Calculated properties

formula  space group  system  functional  remark  result
Pb3S4Sr  R-3m  uniaxially strained by +0.5% along [1-100]  DFT (r2SCAN)  -  energy relative to the unstrained cell 0.136 meV/atom; uniaxial stress, positive in tension 0.327 GPa
NiSn4  I4/mmm  (001) biaxial strain, ε = -1.2%  hybrid DFT (HSE06)  doubtful  energy relative to the unstrained cell 3.642 meV/atom
CaSn2  P-3m1  +1.5% uniaxial strain along [11-20]  HISS  -  energy relative to the unstrained cell 1.330 meV/atom; uniaxial stress, positive in tension 0.786 GPa
Ruddlesden-Popper F7K3Zn2  -  (100) biaxial strain, ε = +2.4%  optB88-vdW  -  energy relative to the unstrained cell 6.068 meV/atom; mean in-plane stress, positive in tension 2.509 GPa